Simulation summary

Calculations on the (100) facet of Al$_3$Ga$_2$P$_5$ in C2, no. 5 (17.3 Å thick film) with PBEsol yield an ionization potential of 5.2 eV. With r2SCAN, we obtain for the (100) facet of orthorhombic perovskite bismuth indate in Pna2$_1$, no. 33 (11.9 Å thick film) an ionization potential of 6.3 eV. With mBEEF, we obtain for the (010) facet of Cd$_2$HgTe$_3$ in Cc, no. 9 (20.7 Å thick film) an ionization potential of 5.5 eV. With r2SCAN+D4+SOC, we obtain for the (010) facet of Ga$_2$InSb$_3$ in Cmc2$_1$, no. 36 (11.4 Å thick film) an ionization potential of 4.6 eV. With r2SCAN+rVV10, we obtain for Vac$_{\mathrm{Te}}$[0] (site 7 of 9) in a sheet of Bi$_3$InSb$_2$Te$_9$ (calculated in a cell of 30 atoms) an ionization potential of 5.0 eV. Calculations on the (001) surface of Sc2Te3 in Fddd (18.2 Å film) with PBEsol yield an ionization potential of 4.7 eV. With vdW-DF2, we obtain for the (11-20) surface of SrAuP in P-6m2 (4.3 Å film) an ionization potential of 2.9 eV. With HISS, we obtain for the (110) facet of NiRuSb$_2$Ti$_2$ in I-42d, no. 122 (4.2 Å thick film) an ionization potential of 4.5 eV. Calculations on a two-dimensional structure of Pt$_2$S$_3$Se with r2SCAN yield an ionization potential of 6.4 eV. With r2SCAN, we obtain for the (010) facet of PbO (lead monoxide) in P2$_1$2$_1$2$_1$, no. 19 (8.2 Å thick film) an ionization potential of 4.6 eV. With HSE06, we obtain for the (100) facet of CoO$_4$V in Cmcm, no. 63 (8.1 Å thick film) an ionization potential of 6.9 eV. With HSE12s, we obtain for a two-dimensional structure of Mo$_3$S$_4$Se$_6$W$_2$ in Cm, no. 8 (1L) an ionization potential of 5.8 eV.